First-principles data

DFT (PBEsol) predicts that U2Pt2Sn (space group P4/mbm) has a net magnetic moment μ of 0.7 μB per atom. hybrid DFT (HSE06) gives Ni3Pt5Pd6Al2 (space group C2) (remark: doubtful) a net magnetic moment μ of 0.3 μB per atom. hybrid DFT (HSE06) predicts that the (001) surface of Zr2CrN3 (space group Immm) (9.3 Å film) has a net magnetic moment μ of 0.5 μB per atom. DFT (PBEsol) predicts that Ni$_3$CoSc$_4$(110) (space group P4/mmm) (6.6 Å thick film) has a net magnetic moment μ of 0.0 μB per atom. OFR2 predicts that VCo (space group Pm-3m) has a net magnetic moment μ of 1.0 μB per atom. DFT (PBEsol) gives RuBaO$_4$ (space group I4$_1$/a) (remark: not the ground state) a net magnetic moment μ of 0.3 μB per atom. LDA+SOC gives a (110)-oriented surface of protactinium tetrachloride (PaCl$_4$) (space group I4$_1$/amd) (8.8 Å thick film) (remark: doubtful: differences from other cells or methods may come from unequal k-meshes, smearings or other settings) a net magnetic moment μ of 0.1 μB per atom. PBEsol+SOC gives Hg$_3$Ce (space group P6$_3$/mmc) a net magnetic moment μ of 0.2 μB per atom. HISS gives a (010) slab of Zn$_5$Co$_6$Hf (film thickness ~12 Å, {110}-oriented with respect to the parent cubic axes, In in place of the outermost Zn) (remark: doubtful) a net magnetic moment μ of 0.8 μB per atom. HISS predicts that IrCo (space group P-6m2) has a net magnetic moment μ of 1.4 μB per atom. r2SCAN+rVV10 gives Mn$_3$NaO$_6$(010) (space group C2/m) (12.6 Å thick film) a net magnetic moment μ of 0.9 μB per atom. TASK predicts that MoCsO$_3$(110) (space group P2$_1$/m) (8.0 Å thick film) has a net magnetic moment μ of 0.2 μB per atom. hybrid DFT (HSE06) predicts that SnAu$_2$Gd$_2$(100) (space group P4/mbm) (3.9 Å thick film) has a net magnetic moment μ of 3.0 μB per atom. hybrid DFT (HSE06) predicts that Ni$_6$Fe$_6$Co$_3$Mn (space group I4mm) has a net magnetic moment μ of 2.0 μB per atom. SCAN+rVV10 predicts that AlPtCoIr(110) (space group P4mm) (3.9 Å thick film) has a net magnetic moment μ of 0.6 μB per atom. hybrid DFT (HSE06) gives AgCoHf$_4$(110) (space group P4/mmm) (4.5 Å thick film) a net magnetic moment μ of 0.1 μB per atom. DFT (r2SCAN) predicts that a (110) film of LaO (about 10 Å thick, with Nd for the outermost La) has a net magnetic moment μ of 0.4 μB per atom. DFT (PBEsol) gives Ga$_2$Pd$_3$Mn (space group P4/mmm) a net magnetic moment μ of 0.7 μB per atom. SOGGA gives Ga$_3$AlHg$_4$Co$_4$Rh$_4$ (space group P$\bar{4}$3m) a net magnetic moment μ of 0.1 μB per atom. DFT (PBEsol) gives the (110) surface of Fe3RhCo2 (space group P4/mmm) (6.0 Å film) a net magnetic moment μ of 2.2 μB per atom. hybrid DFT (HSE06) gives Ni$_2$Pt$_2$Co$_3$Fe$_3$(110) (space group P4mm) (7.9 Å thick film) a net magnetic moment μ of 1.8 μB per atom. HISS gives AgV$_2$O$_6$(100) (space group P$\bar{1}$) (6.9 Å thick film) (remark: doubtful) a net magnetic moment μ of 0.1 μB per atom. hybrid DFT (HSE06) predicts that Au$_3$Mn(0001) (space group P6$_3$/mmc) (7.0 Å thick film) (remark: not the ground state) has a net magnetic moment μ of 1.2 μB per atom. hybrid DFT (HSE06) predicts that manganese ditelluride (MnTe$_2$) (space group P$\bar{3}$m1) has a net magnetic moment μ of 1.0 μB per atom.